Calculated properties

DFT-PBEsol gives orthorhombic scandium indium nitride Sc2InN3 (Immm) a mean atomic volume of 12 Å3/atom.